Simulation summary

[WC] Al2GaInN3P (R3m), 1 + 1 superlattice: density of electronic states g(E) within roughly 0.4 eV on either side of the Fermi level = 0.135 states/eV per atom
[LAK] orthorhombic Ni3Ta: density of electronic states g(E) within roughly 0.4 eV on either side of the Fermi level = 0.583 states/eV per atom
[r²SCAN] Ca4CdSn2 (R-3m): density of electronic states g(E) within roughly 0.4 eV on either side of the Fermi level = 0.220 states/eV per atom
[r²SCAN] Hf2C (Fd-3m): density of electronic states g(E) within roughly 0.4 eV on either side of the Fermi level = 0.366 states/eV per atom